According to r2SCAN on HSE06 geometries, the C_O-Si_Al complex in sapphire (Al2O3) (charge +1, spin 1, about C1 symmetry, nucleus: Al with 5 O at 1.81 to 1.99 Å and 1 C at 2.18 Å, 2.18 Å from the atom with the most spin) has an aluminum-27 nuclear quadrupole coupling eQV_zz/h of 4.28 MHz and an atomic spin population (Voronoi partitioning) of 0.067 electrons.

At the DD-PBE0 on HSE06 geometries level, the point defect Ni_Al in wurtzite AlN in P6_3mc, hexagonal (charge -1, spin 1, about Cs symmetry, nucleus: Al with 4 N at 1.89 to 1.90 Å, 4.95 Å from the atom with the most spin) shows an aluminum-27 nuclear quadrupole coupling eQV_zz/h of 0.75 MHz and an atomic spin population (Voronoi partitioning) of 0.002 electrons.